LMBJ gives Li2YScSe4 (space group P2/m) a hole effective mass (harmonic mean over directions) of 0.709 m_e. HSE06 gives TiCr2 (space group Fd-3m) (at 16 GPa) a calculated bandgap of 0.0 eV.